Computed values

| compound | case | theory | remark | result |
|---|---|---|---|---|
| Zr-doped m-HfO₂ (P21/c), 25 cat% Zr | stress-free, one quasi-random Hf24Zr8O64 cell | hybrid DFT (HSE06) | - | calculated energy band gap (counting any defect levels) 5.54 eV |
| zinc-blende Si₀.₅Ge₀.₅ | Hᵢ–V_{Si}, an ordered alloy, charge -1, spin 1, about C3v symmetry, nucleus: Si with 4 Ge at 2.40 to 2.43 Å, 2.43 Å from the atom with the most spin, mean of 6 alike | PBEsol on HSE06 geometries | the isotropic part lacks core polarization | ²⁹Si isotropic hyperfine coupling constant -11.7 MHz; anisotropic part b of the silicon-29 hyperfine interaction (where A∥ = a + 2b) -2.72 MHz |
| unimolecular gas-phase decomposition of HfF₃(NH₃) to HfF₃ + NH₃ | - | PBE0-D3(BJ)//ωB97X-D3(BJ) | not checked against measurements | energy required to break the bond at T = 0 K 0.89 eV |
| the first transition state in the aqueous cleavage of the Si-N bond of Si(NH2)3-NHSi(NH2)3 (a cluster model of silicon nitride) by HF with H3O⁺ | 3 further explicit waters, etchant at 1 mol/L, its parts already together, associative path; at this point: Si-F forms | ωB97M-V/SMD//B3LYP-D4 | - | Wiberg bond index of the Si–N bond to the leaving group 0.78; charge of the central Si in Knizia's intrinsic atomic orbital scheme 1.75 e; IAO charge on the leaving N -1.18 e; WBI of the forming Si–F bond 0.16 |